Q: What does optB88-vdW//rev-vdW-DF2 give for the CHNHC/Ni(111) adsorption system (remark: the same calculation in rev-vdW-DF2 missed its lab check)?
A: The formation energy (against CH4(g), NH3(g) and H2(g)) is 3.48 eV.

Q: What does r2SCAN give for near-interfacial H_i defect in an a-HfO2/a-In3GaZn2O8 stack (3.0 Å into the amorphous In3GaZn2O8 from interface 1, bonded to 1 O at charge +1, bonded to 1 Ga + 1 In at charge -1, Fermi level at the VBM of amorphous In3GaZn2O8, against H2 molecules) (remark: one site in one model; not checked against measurements)?
A: The formation energy (charge +1) is -1.87 eV, the formation energy (charge 0) is 2.21 eV and the formation energy (charge -1) is 2.79 eV.

Task: estimate the optB88-vdW//rev-vdW-DF2 result for BBB adsorbed on Si-terminated MnP-type RhSi(011) (axes b < a < c) (remark: the same calculation in rev-vdW-DF2 missed its lab check).
Answer: formation energy (against BH3(g) and H2(g)) -0.87 eV

Task: estimate the r2SCAN+rVV10//rev-vdW-DF2 result for SiBr2N(CH3)2 adsorbed on the Si-terminated (10-11) surface of hexagonal MoSi2 (remark: the same calculation in rev-vdW-DF2 missed its lab check).
Answer: formation energy (against CH4(g), NH3(g), SiH4(g), HBr(g) and H2(g)) -1.51 eV

Task: estimate the optB88-vdW//rev-vdW-DF2 result for MoCp(CO)(NO) adsorbed on Mo(110) (remark: the same calculation in rev-vdW-DF2 missed its lab check).
Answer: formation energy (against Mo(s), CH4(g), H2O(g), NH3(g) and H2(g)) 4.66 eV

Task: estimate the optB88-vdW//rev-vdW-DF2 result for adsorbed CNH2 on Si-terminated NbSi2(10-12) (remark: the same calculation in rev-vdW-DF2 missed its lab check; the surface itself rearranges).
Answer: formation energy (against CH4(g), NH3(g) and H2(g)) 1.18 eV

Q: What does rev-vdW-DF2 give for CoCl adsorbed on the Co/Si termination of CoSi(100) (remark: this method missed its lab check)?
A: The formation energy (against Co(s), HCl(g) and H2(g)) is -0.84 eV.

Q: What does HSE06 give for a defect of charge +2 consisting of holes self-trapped as a peroxide in an amorphous oxide of indium, gallium and zinc in the atomic ratio 2:1:1 (on atoms within a few Å of an O site at the top of the valence band, originally bonded to Ga at 1.84 Å, Zn at 1.87 Å, Zn at 1.89 Å, Fermi level at the conduction band minimum, against the perfect film) (remark: a learned potential made the glass; not checked against measurements, and a related check on crystals missed; one site in one model)?
A: The formation energy (charge +2) is 2.55 eV.

Q: What does optB88-vdW//rev-vdW-DF2 give for the CH3C(CH2)NH/Cu(111) adsorption system (remark: the same calculation in rev-vdW-DF2 missed its lab check)?
A: The formation energy (against CH4(g), NH3(g) and H2(g)) is 2.82 eV.

Q: What does r2SCAN+rVV10//rev-vdW-DF2 give for the CH3C(CH3)CHC(CH3)CH3/Ru(10-15) adsorption system (remark: the same calculation in rev-vdW-DF2 missed its lab check)?
A: The formation energy (against CH4(g) and H2(g)) is 3.54 eV.

Q: What does RPBE//rev-vdW-DF2 give for CF3CO on O/Rh(111) at an O precoverage of 6.0 atoms/nm² (1.01 nm² cell) (remark: the same calculation in rev-vdW-DF2 missed its lab check on clean surfaces)?
A: The formation energy (against H2O(g), CH4(g), HF(g) and H2(g)) is 5.55 eV and the change in adsorption energy from the clean surface (positive if weaker) is 0.44 eV.

Task: estimate the HSE06 (relaxed in HSE06) result for substitutional N on the O site in amorphous Ga-Zn-O (Ga:Zn = 2:1) (at an O site originally bonded to Ga at 1.85 Å, Ga at 2.03 Å, Zn at 2.12 Å, Zn at 2.15 Å, Fermi level at the conduction band minimum, against ½N2 and ½O2) (remark: a learned potential made the glass; not checked against measurements, and a related check on crystals missed; one site in one model).
Answer: formation energy (charge 0) 4.70 eV and formation energy (charge -1) 3.20 eV

Task: estimate the optB88-vdW//rev-vdW-DF2 result for cyclo[CH(SiH)CHCHCHCH]* on Si-terminated TiSi(210) (b < c < a setting) (remark: the same calculation in rev-vdW-DF2 missed its lab check).
Answer: formation energy (against SiH4(g), CH4(g) and H2(g)) 4.84 eV

Q: What does optB88-vdW//rev-vdW-DF2 give for Al(CH3CH(CH2)CH3)Cp adsorbed on Al-terminated θ-CuAl2(001) (remark: the same calculation in rev-vdW-DF2 missed its lab check; a bond is so stretched that an adsorbate may be little more than its pieces)?
A: The formation energy (against Al(s), CH4(g) and H2(g)) is 7.12 eV.

Q: What does RPBE//rev-vdW-DF2 give for surface-bound Mo[N(CH3)2]2 on Mo3Si(110) with silicon termination (remark: the same calculation in rev-vdW-DF2 missed its lab check)?
A: The formation energy (against Mo(s), CH4(g), NH3(g) and H2(g)) is 4.60 eV.

Task: estimate the optB88-vdW//rev-vdW-DF2 result for Ni(iPr-dad) adsorbed on Si-terminated NiSi2(111) (iPr-dad: 1,4-diisopropyl-1,4-diazabutadiene) (remark: the same calculation in rev-vdW-DF2 missed its lab check).
Answer: formation energy (against Ni(s), CH4(g), NH3(g) and H2(g)) 5.49 eV

Q: What does RPBE//rev-vdW-DF2 give for Ti(N(CH3)2)2Cl adsorbed on N/Ti-terminated TiN(100) (remark: the same calculation in rev-vdW-DF2 missed its lab check)?
A: The formation energy (against Ti(s), CH4(g), NH3(g), HCl(g) and H2(g)) is 2.39 eV.

Q: What does RPBE//rev-vdW-DF2 give for the CCHC/Ir(111) adsorption system (remark: the same calculation in rev-vdW-DF2 missed its lab check)?
A: The formation energy (against CH4(g) and H2(g)) is 4.81 eV.

Task: estimate the r2SCAN result for O_i in a-InGaZnO4 (quench rate 270 K/ps) (at a site where it rests at charge 0 as a peroxide ion, with O bonded to Zn at 1.91 Å, Zn at 1.98 Å, and O bonded to Ga at 1.91 Å, Zn at 2.16 Å, Fermi level at the conduction band minimum, against ½O2) (remark: a learned potential made the glass; not checked against measurements, and a related check on crystals missed; a single hole may be bound too weakly; one site in one model).
Answer: formation energy (charge -1) -0.29 eV

Task: estimate the HSE06 result for nitrogen incorporated in place of oxygen in an amorphous oxide of In, Ga and Zn in the atomic ratio 4:2:3 (at an O site originally bonded to In at 2.05 Å, In at 2.10 Å, In at 2.11 Å, Fermi level at the conduction band minimum, against ½N2 and ½O2) (remark: a learned potential made the glass; not checked against measurements, and a related check on crystals missed; one site in one model).
Answer: formation energy (charge +1) 5.59 eV and formation energy (charge -1) 4.34 eV

Task: estimate the r2SCAN result for an interstitial N2 molecule in amorphous Ga-Zn oxide (Ga:Zn = 5:1) (at a site beside a void where it rests at charge 0 as an N2 molecule, with N bonded to no metal, and N bonded to no metal, Fermi level at the conduction band minimum, against N2 gas) (remark: a learned potential made the glass; not checked against measurements; without dispersion; one site in one model).
Answer: formation energy (charge 0) 0.91 eV

Q: What does optB88-vdW//rev-vdW-DF2 give for CH3C(CH2)NCCH3 adsorbed on Si-terminated CoSi2(111) (remark: the same calculation in rev-vdW-DF2 missed its lab check)?
A: The formation energy (against CH4(g), NH3(g) and H2(g)) is 4.63 eV.

Q: What does optB88-vdW//rev-vdW-DF2 give for CHCHC adsorbed on Ni/Si-terminated NiSi(111) (remark: the same calculation in rev-vdW-DF2 missed its lab check)?
A: The formation energy (against CH4(g) and H2(g)) is 3.36 eV.

Q: What does HSE06 give for substitutional F on the O site in amorphous In-Zn-O (In:Zn = 1:5) (mean over sites, Fermi level at the conduction band minimum, against ½F2 and ½O2) (remark: a learned potential made the glass; not checked against measurements; some of its traps are shallow in r2SCAN, and may ionise in a larger cell)?
A: The formation energy (charge -1) is 0.74 eV.